Simulation summary

formula	symmetry	system	functional	result
monoclinic Na4MgTeO6	C2, No. 5	oxygen self-interstitial	r²SCAN with HSE06 band edges	spectral width of the emission at room temperature (e⁻ capture, initial q = +1) 0.81 eV
CdSiP2 chalcopyrite	-	substitutional cerium on the cadmium site	r²SCAN with HSE06 band edges	no. of unpaired electrons for defect charge +1 1; no. of unpaired electrons for defect charge 0 2